Simulation summary

Crystal, Space group, Theory, Result
Ba3Pt2Sn4, C2/m, r2SCAN meta-GGA, field gradient Vzz (Pt) 11.6 ×10²¹ V/m²; field gradient's asymmetry (Pt) 0.14
pyrochlore Cu2Hg2SF6, -, r2SCAN meta-GGA, field gradient Vzz (Hg) -54.8 ×10²¹ V/m²; field gradient's asymmetry (Hg) 0.00
NiIr2Se4, Fd-3m, r2SCAN meta-GGA, field gradient Vzz (Ir) -7.48 ×10²¹ V/m²; field gradient's asymmetry (Ir) 0.00; quadrupole coupling size (Ir) 148 MHz; highest NQR line (Ir) 73.8 MHz
LaAu2InGa, P4/nmm, r2SCAN meta-GGA, field gradient Vzz (In) 0.15 ×10²¹ V/m²
Gd3OsO7, Amm2, r2SCAN meta-GGA, field gradient Vzz (Os) 11.7 ×10²¹ V/m²; field gradient's asymmetry (Os) 0.60; quadrupole coupling size (Os) 244 MHz; highest NQR line (Os) 129 MHz
Ba2Rh, C2/m, r2SCAN+rVV10, field gradient Vzz (Rh) -6.03 ×10²¹ V/m²; field gradient's asymmetry (Rh) 0.32
Zr2CoAu, P4/mmm, r2SCAN meta-GGA, field gradient Vzz (Au) -12.9 ×10²¹ V/m²; field gradient's asymmetry (Au) 0.00; quadrupole coupling size (Au) 171 MHz; highest NQR line (Au) 85.3 MHz
LaAuOSe, Cmme, r2SCAN meta-GGA, field gradient Vzz (Au) -30.3 ×10²¹ V/m²; field gradient's asymmetry (Au) 0.56
SrAu2Bi4, Cmmm, r2SCAN+rVV10, field gradient Vzz (Au) -14.4 ×10²¹ V/m²; field gradient's asymmetry (Au) 0.02
ScPd6Au, P4/mmm, r2SCAN meta-GGA, field gradient Vzz (Au) -0.21 ×10²¹ V/m²; field gradient's asymmetry (Au) 0.00
Mg3Ir2Ga9, Immm, r2SCAN meta-GGA, field gradient Vzz (Ir) 5.09 ×10²¹ V/m²; field gradient's asymmetry (Ir) 0.72; quadrupole coupling size (Ir) 100 MHz; highest NQR line (Ir) 54.4 MHz
Ba3Rh6PtB2, R-3m, r2SCAN meta-GGA, field gradient Vzz (Pt) -42.5 ×10²¹ V/m²; field gradient's asymmetry (Pt) 0.00
V2IrC, P63/mmc, r2SCAN meta-GGA, field gradient Vzz (Ir) -14.3 ×10²¹ V/m²; field gradient's asymmetry (Ir) 0.00
Ba2Pt3AuBi4, P-4m2, r2SCAN+rVV10, field gradient Vzz (Au) -4.51 ×10²¹ V/m²; field gradient's asymmetry (Au) 0.00
SrPtSn, C2/m, r2SCAN meta-GGA, field gradient Vzz (Pt) 30.4 ×10²¹ V/m²; field gradient's asymmetry (Pt) 0.54
Hf2RuPt, Cmcm, r2SCAN meta-GGA, field gradient Vzz (Pt) 28.5 ×10²¹ V/m²; field gradient's asymmetry (Pt) 0.16
La8Rh3Ir2, C2/m, r2SCAN meta-GGA, field gradient Vzz (Ir) -4.16 ×10²¹ V/m²; field gradient's asymmetry (Ir) 0.78; quadrupole coupling size (Ir) 82.0 MHz; highest NQR line (Ir) 45.0 MHz
LaPdPt3B, P6/mmm, r2SCAN meta-GGA, field gradient Vzz (Pt) -21.3 ×10²¹ V/m²; field gradient's asymmetry (Pt) 0.60
C14H13AuClN3, P-1, r2SCAN+rVV10, field gradient Vzz (Au) -65.0 ×10²¹ V/m²; field gradient's asymmetry (Au) 0.08; quadrupole coupling size (Au) 860 MHz; highest NQR line (Au) 430 MHz
La4AuGeO, Cmcm, r2SCAN meta-GGA, field gradient Vzz (Au) 36.5 ×10²¹ V/m²; field gradient's asymmetry (Au) 0.01; quadrupole coupling size (Au) 482 MHz; highest NQR line (Au) 241 MHz
Ba3Au2Zn3, Cmcm, r2SCAN meta-GGA, field gradient Vzz (Au) 26.9 ×10²¹ V/m²; field gradient's asymmetry (Au) 0.03; quadrupole coupling size (Au) 356 MHz; highest NQR line (Au) 178 MHz
Pd7PtCu4, P-1, r2SCAN meta-GGA, field gradient Vzz (Pt) -4.17 ×10²¹ V/m²; field gradient's asymmetry (Pt) 0.34
HfPdPtZn, I-4m2, r2SCAN meta-GGA, field gradient Vzz (Pt) -15.0 ×10²¹ V/m²; field gradient's asymmetry (Pt) 0.00; field gradient Vzz (Zn) 0.02 ×10²¹ V/m²
Hf5Co2Ir, I4/mcm, r2SCAN meta-GGA, field gradient Vzz (Ir) -2.07 ×10²¹ V/m²; field gradient's asymmetry (Ir) 0.00